Formula	Symmetry	experimental value	Method	B_0 [GPa]
half-Heusler niobium iron antimonide	-	-	DFT-LDA	200
Zr-Zn compound ZrZn3	Fm-3m	-	PET-MAD-S 1.6 (machine-learned potential)	90
TiCrAlC (titanium chromium aluminum carbide)	P63mc	-	PET-OMat-S (machine-learned potential)	141
elemental silicon (Si)	-	bulk modulus = 99 GPa (diamond)	r2SCAN meta-GGA	98
ordered Sn0.25Ge0.75Se0.5Te0.5	C2/m	-	MACE-MPA-0 (machine-learned potential)	49
rock-salt indium mononitride	-	bulk modulus = 170 GPa (rocksalt)	DFT (PBEsol)	182
PbSnS2 (lead tin sulfide)	R-3m	-	PET-OMat-S (machine-learned potential)	54
cadmium tin diarsenide (CdSnAs2)	P-4m2	-	r2SCAN meta-GGA	56
cesium hexaiodostannate(IV) (Cs2SnI6)	Fm-3m	-	MACE-MPA-0 (machine-learned potential)	9
Au-In compound AuIn2	Fm-3m	-	PET-MAD-S 1.6 (machine-learned potential)	63
Li-Ir-In compound LiIrIn2	Fm-3m	-	DFT (PBE)	104
MgNb3	Pm-3n	-	PET-OMAD-S (machine-learned potential)	128